Q: What does HSE06 give for WCo2Ni [I4/mmm]?
A: The electronic DOS in a window of about ±0.4 eV centered on the Fermi energy is 0.560 states/eV per atom, the G$_{H}$ is 143.1 GPa, the VRH-averaged elastic modulus E is 370.8 GPa, the Poisson's ratio (Voigt–Reuss–Hill average) is 0.295, the polycrystalline longitudinal sound velocity is 6.092 km s⁻¹ and the speed of sound (shear waves, polycrystal) is 3.283 km s⁻¹.

Task: estimate the LDA result for Cd substituting for Sn (site 2 of 5) in Y2Rh3Sn5 [Cmc21] (5% Cd).
Answer: electronic DOS in a window of about ±0.4 eV centered on the Fermi energy 0.465 states/eV per atom

Task: estimate the r²SCAN result for Ga substituting for Si (site 4 of 4) in Nb4IrPd3Si4 [Pm] (1 in 8).
Answer: electronic DOS in a window of about ±0.4 eV centered on the Fermi energy 0.484 states/eV per atom

Q: What does LDA give for Li9Si2Ge [Immm]?
A: The electronic DOS in a window of about ±0.4 eV centered on the Fermi energy is 0.317 states/eV per atom and the E$_{mix}$ (ref. Li$_{3}$Ge and Li$_{3}$Si, both Fm-3m) is 0.039 meV per atom.